tetragonal ZrS2 (zirconium(IV) sulfide) (space group P4_2/nmc, No. 137) | r2SCAN (remark: doubtful: it includes the strain energy of another functional's geometry) | total energy with respect to the P21/c structure: 171.1 meV per atom